Q: What does a calculation of masses (PBEsol's bands fitted to HSE06's, without spin-orbit coupling) give for Ca2HfS4 (calcium hafnium sulfide) [Pbam] (carriers: electrons)?
A: The HSE06 minimum direct CB1–CB2 splitting near the CBM is 0.00 eV.

Task: estimate the a calculation of masses (PBEsol's bands fitted to HSE06's, with spin-orbit coupling) result for RbICl2 [R-3m] (carriers: both).
Answer: HSE06 minimum direct CB1–CB2 splitting near the CBM 3.00 eV, avg. m_h* at the HSE06 level 2.01 m_0, HSE06 hole effective mass along the lightest direction 1.02 m_0, largest eigenvalue of the HSE06 hole effective mass tensor 3.91 m_0, HSE06 density-of-states hole mass m_dh 2.98 m_0 and assured HSE06 hole DOS effective mass 2.53 m_0

Task: estimate the a calculation of masses (PBEsol's bands fitted to HSE06's, without spin-orbit coupling) result for TlBa2NbO6 (thallium barium niobium oxide) [Fm-3m] (carriers: electrons).
Answer: HSE06 minimum direct CB1–CB2 splitting near the CBM 1.29 eV

Q: What does a calculation of masses (PBEsol's bands fitted to HSE06's, without spin-orbit coupling) give for NaYO2 (sodium yttrium oxide) [P63/mmc] (carriers: electrons)?
A: The HSE06 minimum direct CB1–CB2 splitting near the CBM is 1.33 eV.